DFT results

crystal, theory, remark, segregation energy from the same defect in bulk IrAl (negative if bound) [eV]
Ir vacancy migration along the Σ3 [1-10](112) symmetric tilt GB of IrAl (CsCl structure), DFT-PBEsol, not checked against measurements, 0.36